First-principles data

Compound, Space group, System, Functional, Remark, Transition level above the valence band top at a hydrostatic volume change of -1.5% (+2/+1) [eV], Transition level above the valence band top at a hydrostatic volume change of +1.5% (+2/+1) [eV], Transition level above the valence band top at -2% biaxial strain in the (001) plane (+2/+1) [eV], Transition level above the valence band top at +2% biaxial strain in the (001) plane (+2/+1) [eV], Transition level above the valence band top at -1% strain under uniaxial stress along [100] in the most favourable orientation (+2/+1) [eV], Transition level above the valence band top at +1% strain under uniaxial stress along [100] in the most favourable orientation (+2/+1) [eV]
4H-SiC, P63mc, "interstitial C next to interstitial O, in its lowest form at each charge", HSE06, not checked against measurements, 1.132, 1.109, 1.038, 1.035, 1.037, 1.079